Simulation summary

Calculations on an O atom (bonded to 2 In and 2 Zn at 1.96 to 2.29 Å) in amorphous In-Ga-Zn oxide (In:Ga:Zn = 5:1:6) (defect-free, quenched sample 6) with HSE06 on r2SCAN geometries (remark: such values missed their lab check; a learned potential made the glass) yield a quadrupole coupling C_Q of ¹⁷O of -2.42 MHz.
Calculations on an ordered monolayer of the phosphonic acid C18H39O3P (R-PO(OH)2 → RPO3* + H2, R = octadecyl) on bare Ir(111) substrate (areal density 4.49 nm⁻², 2-molecule supercell) with BEEF-vdW on rev-vdW-DF2 geometries (remark: not checked against measurements) yield a work function of the uncoated surface of 5.72 eV.
Calculations on V_O near the Si2N2O/Si(001) interface (z = 4.0 Å into a-Si2N2O (z = 0 at interface 1), bonding neighbors: 2 Si) with DFT-HSE06 (remark: one site in one model; a metastable level; this method missed its lab check) yield a transition level above valence band of Si (+2/+1) of 0.28 eV, a transition level below conduction band of Si (+2/+1) of 0.85 eV, a transition level above valence band of amorphous Si2N2O (+2/+1) of 1.92 eV and a transition level below conduction band of amorphous Si2N2O (+2/+1) of 3.09 eV.
Calculations on the reaction CHCHCH* → C2H2* + CH* on Si/Ti-terminated C54-TiSi2(131) (axes a < b < c) with r2SCAN+rVV10//rev-vdW-DF2 (remark: the same calculation in rev-vdW-DF2 missed its lab check; a much lower path may exist) yield an activation barrier from the adsorbed reactant of 1.32 eV.
Calculations on O migration by the interstitial mechanism in ZnTe [F-43m] (path: the lowest for long-range travel, charge 0) with DFT-r2SCAN (remark: it may have changed its form; not checked against measurements) yield a migration barrier at +2% biaxial strain in the (001) plane in the most favourable orientation of 0.850 eV.
Calculations on an O atom (neighbours Ga at 1.82 Å (which has 4 O), Ga at 1.86 Å (4 O), In at 2.23 Å (6 O); 2.54 Å from the defect) at an O vacancy with one H 2.3 Å away (charge +1; as H on metal; the missing O was bonded to 1 In, 1 Ga and 2 Zn; the metals nearest to the vacant site are Ga at 2.0 Å, Zn at 2.2 Å, Zn at 2.4 Å, In at 3.0 Å and Ga at 3.1 Å) in amorphous InGaZnO4 with LAK ΔSCF on r2SCAN geometries (remark: not checked against measurements; a learned potential made the glass; without the cell's charged background, about 0.2 eV higher per unit of positive charge) yield a core-level O 1s binding-energy shift (relative to its element's mean in the defect-free film) of 0.54 eV.
Calculations on an Ir_Al center in InAl3P4 [P-43m] (alloy with ordered site occupancies) with r2SCAN with HSE06 band edges yield a zero phonon line (electron capture at charge +1) of 1.45 eV, a relaxation energy (electron capture at charge +1) of 0.16 eV, a mean phonon energy (electron capture at charge +1) of 36 meV, a lower bound on the Huang Rhys factor (electron capture at charge +1) of 4.3, a classical barrier to nonradiative capture (electron capture at charge +1) of 2.69 eV and an emission width at 300 K (electron capture at charge +1) of 0.23 eV.
With DFT-HSE06, we obtain for Na on Sb's site in orthorhombic Sb2Se3 [Pnma] (on the 4c site with 6 Se neighbours at a mean 2.95 Å, with the pure elements as reservoirs) (remark: not checked against measurements) a formation energy with Fermi level at valence band top (charge -2) of 0.19 eV.